[r²SCAN] beryllium magnesium oxide Be3MgO4 in I-42m, no. 121, -1.5% biaxial strain in the (100) plane, other dimensions held: calculated smallest direct gap = 6.932 eV
[HSE06@PBE] Al2InPAs2 in Imm2, no. 44, +2.4% biaxial strain in the (010) plane, other dimensions held: calculated smallest direct gap = 1.613 eV
[PW91] ordered Si0.5Sn0.5 in C2/c, no. 15, +0.5% biaxial strain in the (001) plane: calculated smallest direct gap = 0.499 eV
[GGA-PBEsol] magnesium tantalum niobium oxide MgTaNbO6 in P-42_1m, no. 113: calculated smallest direct gap = 2.463 eV
[vdW-DF-cx] YInO3 in R32: calculated smallest direct gap = 2.599 eV
[HSE06@PBE] ordered Ge0.25Sn0.75O2 in C2/m, no. 12: calculated smallest direct gap = 2.704 eV
[PBE0@PBE] alpha-AgSbS2 in C2/c, no. 15, +1.5% uniaxial strain along [001]: calculated smallest direct gap = 2.975 eV; vs observed: unstrained AgSbS2 (miargyrite, C2/c): band gap 1.7 eV
[PBE+D3] GeSiN2O in P2_1, no. 4, -0.75% biaxial strain in the (010) plane: calculated smallest direct gap = 4.018 eV
[HSE06@PBE] ordered MgS0.5Se0.5 in P4/mmm, no. 123, -0.75% uniaxial strain along [110]: calculated smallest direct gap = 3.269 eV
[HSE] ordered Si0.5Ge0.5O2 in I-4m2, no. 119: calculated smallest direct gap = 5.706 eV
[HSE] lead aluminum titanium oxide PbAl2TiO6 in P4/mmm, no. 123: calculated smallest direct gap = 1.867 eV
[GW (G0W0 from PBEsol)] PbZnSSe in P3m1: calculated smallest direct gap = 0.949 eV